At the r2SCAN+D3(BJ) level, orthorhombic AuSb2Sn2 (C222) (remark: doubtful: the cells may differ in a second way, such as a distortion that only some of them made, so their differences needn't come from the stated change) shows a density of states N(E) averaged over approximately EF ± 0.2 eV of 0.433 states/eV per atom. At the WC level, tetragonal AlCo2Cu2 (I4/mmm) shows a density of states N(E) averaged over approximately EF ± 0.2 eV of 1.019 states/eV per atom, a spin polarization near the Fermi level of -62.87 % and a highest spin magnetic moment among all atomic sites of 0.695 Bohr magnetons.